First-principles data

1. CsAuF6 [R-3m], (11-20) surface, 4.0 Å film: r2SCAN+rVV10 E$_{vac}$ − E$_{CBM}$ 6.21 eV
2. GaSc$_3$Y$_2$N$_6$(100) surface [C2/m], d$_{slab}$ = 13.7 Å: vdW-DF-cx E$_{vac}$ − E$_{CBM}$ 2.47 eV